Calculated properties

- Ni2O(SeO4) (I41/amd): r2SCAN+U formation energy -0.96 eV per atom
- CaLaThB3N6 (P-1): r2SCAN+rVV10 formation energy -1.58 eV per atom
- Zr2Ge3 (Pmma): DFT (r2SCAN) formation energy -0.72 eV per atom
- Ti5Mn4 (I4/mmm): DFT (r2SCAN) formation energy -0.10 eV per atom
- Be4SiP4 (P-43m): DFT (r2SCAN) formation energy -0.25 eV per atom
- TaRu (P2/m): DFT (r2SCAN) formation energy -0.43 eV per atom
- AlTi2N3 (P3m1): DFT (r2SCAN) formation energy -1.72 eV per atom
- CoAgGe (I4/mmm): DFT (r2SCAN) formation energy 0.23 eV per atom
- Sn2SiO6 (P6322): r2SCAN+rVV10 formation energy -2.07 eV per atom
- Ca2Cu5Co4AuGe4O24 (P222): hybrid DFT (HSE06) formation energy -1.26 eV per atom
- Sn3Bi2 (C2/c): r2SCAN+rVV10 formation energy 0.05 eV per atom
- D022 TaPt3 (I4/mmm): DFT (r2SCAN) formation energy -0.76 eV per atom
- thallium(I) orthosilicate (Tl4SiO4) (I-4): DFT (r2SCAN) formation energy -1.47 eV per atom
- MgAl2S4 (Pmn21): DFT (r2SCAN) formation energy -1.38 eV per atom
- ZrMo2O5 (P1): DFT (r2SCAN) formation energy -2.48 eV per atom
- sodium cuprate(III) (NaCuO2) (Fd-3m): r2SCAN+U formation energy -1.08 eV per atom